Fm-3m SrS(100) on Pm-3m PbTiO3(100)
functional: r2SCAN+rVV10
work per unit area to separate the interface into two free surfaces: 0.741 J m⁻²
closest atomic contact across the interface: 2.48 Å
interface dipole potential: -0.457 eV

BaF2(111) covered by Mo(110), fit 2
functional: r2SCAN+rVV10
closest atomic contact across the interface: 2.30 Å
interface dipole potential: 2.44 eV